| compound | space group | functional | result |
|---|---|---|---|
| RhPd6Au | P4/mmm | r2SCAN | spontaneous magnetization 0.35 T; spin polarisation at the Fermi level -76 % |
| CoIrSi | Pnma | r2SCAN | spontaneous magnetization 0.44 T; spin polarisation at the Fermi level -22 % |
| Cs3Rb3VI8 | R-3m | r2SCAN+U+rVV10 | spontaneous magnetization 0.044 T |
| Ni5AlSe8 | F-43m | r2SCAN | spontaneous magnetization 0.13 T; spin polarisation at the Fermi level 100 % |